According to r²SCAN, Co$_3$Al$_2$Si$_3$O$_{12}$ [#230] has an energy of formation of -2.52 eV/atom.
According to PBE0, KSbSe$_2$ [#2] (on the r2SCAN+rVV10 structure) has a calculated band gap of 2.74 eV.
At the B3LYP level, PbB$_4$O$_7$ (lead tetraborate) [#31] shows a calculated band gap of 6.00 eV.
Experimentally, K3NaSn3Se8 (tetragonal) has a band gap of 2.2 eV. At the DD-RSH-CAM with spin-orbit coupling level, K$_3$NaSn$_3$Se$_8$ [#125] (on the r2SCAN+rVV10 structure) shows a calculated band gap of 2.94 eV.